{"formula": "Ga4SbP3", "sg": "P-43m, no. 215", "xc": "HSE", "theoretical band gap E_g [eV]": 1.09}
{"formula": "ZrPtAg2", "sg": "Cmcm, no. 63", "xc": "MACE-MPA-0 (machine-learned potential)", "shear modulus (VRH average) [GPa]": 37.69, "E_Hill [GPa]": 102.1, "Hill-averaged Poisson ratio": 0.354, "longitudinal wave velocity of the polycrystalline aggregate [km s⁻¹]": 3.819, "shear sound speed (polycrystalline) [km s⁻¹]": 1.813, "Θ_D (elastic) [K]": 231.0}
{"formula": "KVBr5Cl", "sg": "Imm2, no. 44", "xc": "SCAN", "remark": "doubtful: it includes the strain energy of another functional's geometry", "alloy formation enthalpy from the F-43m parent compounds KVCl6 and KVBr6 [meV per atom]": -5.892}
{"formula": "CdHg3Se3Te", "sg": "Cm, no. 8", "xc": "PET-OMAD-S (machine-learned potential)", "volume per atom [Å^3/atom]": 30.1}
{"formula": "CdIn4P4Se", "sg": "R3m, no. 160", "case": "under +2.4% shear between [1-100] and [11-20]", "xc": "PBE0+SOC", "theoretical direct band gap [eV]": 1.765, "E(ε) − E(0) [meV per atom]": 1.667, "shear stress component [GPa]": 0.849}
{"formula": "HfAg5", "sg": "P4/mmm, no. 123", "xc": "r²SCAN", "volume per atom [Å^3/atom]": 18.0}
{"formula": "Y2ZnIn", "sg": "Fm-3m, no. 225", "xc": "HSE", "lowest optical-branch frequency at the BZ center (negative for an imaginary mode) [cm^-1]": 115.2}
{"formula": "RbSnInBr2Cl4", "sg": "C2, no. 5", "xc": "PET-MAD-S 1.6 (machine-learned potential)", "remark": "doubtful: it relaxed to a cell whose proportions differ from the given one's by over 8%", "volume per atom [Å^3/atom]": 34.7}
{"formula": "TiTa2NbC4", "sg": "P4/mmm, no. 123", "xc": "BLYP", "remark": "doubtful: it includes the strain energy of another functional's geometry", "E_f [eV/atom]": -0.77}
{"formula": "Zr3WSi2", "sg": "Fmm2", "xc": "PET-OMAD-S (machine-learned potential)", "shear modulus (VRH average) [GPa]": 86.14, "E_Hill [GPa]": 215.8, "Hill-averaged Poisson ratio": 0.253, "longitudinal wave velocity of the polycrystalline aggregate [km s⁻¹]": 5.646, "shear sound speed (polycrystalline) [km s⁻¹]": 3.248, "Θ_D (elastic) [K]": 414.3}
{"formula": "Sc3HfTi2P6", "sg": "C2/m", "xc": "HSE", "E_f [eV/atom]": -1.48}
{"formula": "YAlHfN2", "sg": "C2/m, no. 12", "xc": "optB88-vdW", "density of states within about 0.4 eV of the Fermi energy [states/eV per atom]": 0.413}
{"formula": "CdMg4STe4", "sg": "Imm2", "xc": "AM05", "remark": "doubtful: it includes the strain energy of another functional's geometry", "E_f [eV/atom]": -0.78}
{"formula": "PbCd2Se3", "sg": "P3m1, no. 156", "xc": "r²SCAN", "E_f [eV/atom]": -0.64}
{"formula": "InAl3Sb2As2", "sg": "R3m, no. 160", "xc": "PET-OMAD-S (machine-learned potential)", "remark": "without LO-TO splitting", "highest-frequency Γ mode without LO–TO splitting [cm^-1]": 353}
{"formula": "Pb4SnS3Se2", "sg": "Imm2, no. 44", "case": "(100) in-plane biaxial strain of -3%, no out-of-plane cell relaxation", "xc": "r²SCAN", "E(ε) − E(0) [meV per atom]": 21.42, "average of the two in-plane principal stresses (tension taken as positive) [GPa]": -4.490}